DFT results

Compound; Space group; Theory; Volume [Å^3/atom]
TiNa₂S₃; C2/m, monoclinic; rev-vdW-DF2; 19.4
VTiLi₂O₄; Imma, orthorhombic; r2SCAN+U; 9.1